Simulation summary

Q: What does DFT-HSE06 give for Al on Ga's site next to Mn on Ga's site in wurtzite GaN (space group P63mc) (charge -1, spin 5/2, about C1 symmetry, nucleus: Ga with 4 N at 1.91 to 1.96 Å, 3.18 Å from the atom with the most spin)?
A: The C_Q(⁶⁹Ga) is -10.6 MHz, the η_Q is 0.02, the spin-up minus spin-down electron count in the atom's Voronoi cell is 0.007 electrons, the atomic s spin population ρ_s (PAW sphere) is 0.002 electrons, the local p-channel spin population (PAW-sphere projection) is 0.002 electrons and the d-orbital spin population in the atom's PAW sphere is 0.002 electrons.